Calculated properties

1. KNOF<sub>2</sub> (Pnma, orthorhombic): DFT-PBEsol volume 15.3 Å³/atom
2. CaO (quicklime) (P6<sub>3</sub>/mmc, hexagonal), (0001) face, d<sub>slab</sub> = 9.5 Å: HISS electron affinity 0.90 eV [lab value: CaO (Fm-3m): electron affinity = 0.8 eV (approximate)]